Computed values

| crystal | case | method | result |
|---|---|---|---|
| fourth transition state in the aqueous cleavage of the Zr-O bond of ZrF3-OSi(OH)3 (a cluster model of a silicate of Zr) by HF2⁻ | 3 further explicit waters, etchant at 1 mol/L, a path on which the metal first binds the new group; at this point: Zr-O breaks | ωB97M-V/SMD//B3LYP-D4 | bond order (Wiberg) of the Zr–O linkage to the departing fragment 0.13; partial charge on the central Zr from IAO population analysis 1.89 e; IAO-derived partial atomic charge on the O being displaced -0.90 e |
| the second intermediate in the aqueous cleavage of the Zr-O bond of Zr(OH)3-OZr(OH)3 (a cluster model of ZrO2) by H2SO4 | 3 further explicit waters, etchant at 1 mol/L, its parts already together, a path on which the metal first binds the new group; at this point: with the bond whole and a new group other than water on the metal | ωB97M-V/SMD//B3LYP-D4 | bond order (Wiberg) of the Zr–O linkage to the departing fragment 0.49; IAO-derived partial atomic charge on the O being displaced -0.82 e |